DFT results

W (110), bare, HfCl4 adsorbed on a full inhibitor layer of C6H6 (bound by C6H6 → C6H5* + ½ H2; 2.7 per nm²), less one molecule per cell,, 1.48 nm² of surface per supercell | rev-vdW-DF2//r2SCAN+rVV10 (remark: not checked against measurements) | molecular E<sub>ads</sub>, negative for exothermic adsorption: -2.45 eV